Computed values

CaCd$_3$(OH)S$_3$Cl (Pmc2$_1$) was studied in HSE06+D3, where its calculated band gap equals 2.4 eV.